Task: estimate the r2SCAN+rVV10 result for rhombohedral CaPtF<sub>6</sub> (01-12) on top of ferroelectric orthorhombic HfO<sub>2</sub> (210).
Answer: separation work 1.08 J m⁻², closest atomic contact across the interface 2.11 angstrom and interface dipole 0.0834 eV

Q: What does r2SCAN+rVV10 give for R-3m Ca2Pt3O8(0001) on F-43m SiC(111)A, fit 2?
A: The separation work is 3.80 J m⁻², the closest atomic contact across the interface is 1.65 angstrom and the interface dipole is -1.96 eV.

Q: What does r2SCAN+rVV10 give for face-centered cubic Al (110) on top of rhombohedral TlBiTe<sub>2</sub> (01-12), lattice match 3 (remark: this method failed a lab check: work of separation)?
A: The separation work is 0.666 J m⁻².

Q: What does r2SCAN+rVV10 give for Im-3m Na(110) on R-3c LaCuO3(01-12)?
A: The separation work is 4.03 J m⁻², the closest atomic contact across the interface is 2.16 angstrom and the work function of Na minus that of LaCuO<sub>3</sub> is -3.44 eV.

Q: What does r2SCAN+rVV10 give for trigonal Pr<sub>2</sub>O<sub>3</sub> (01-11) on top of chalcopyrite AgGaTe<sub>2</sub> (110)?
A: The separation work is 0.753 J m⁻², the closest atomic contact across the interface is 1.85 angstrom and the interface dipole is -1.32 eV.

Task: estimate the r2SCAN+rVV10 result for cubic GaN (110) on top of cubic FeSi (110).
Answer: separation work 3.10 J m⁻², closest atomic contact across the interface 1.74 angstrom and interface dipole -1.02 eV

Task: estimate the r2SCAN+rVV10 result for orthorhombic CaNb<sub>2</sub>O<sub>4</sub> (100) on top of tetragonal ThOTe (001).
Answer: separation work 0.861 J m⁻², closest atomic contact across the interface 2.93 angstrom and interface dipole -0.849 eV

Q: What does r2SCAN+rVV10 give for P6/mmm TiB2(0001) on P63/mmc Ru(0001)?
A: The separation work is 5.76 J m⁻², the closest atomic contact across the interface is 2.44 angstrom and the work function of TiB<sub>2</sub> minus that of Ru is -0.303 eV.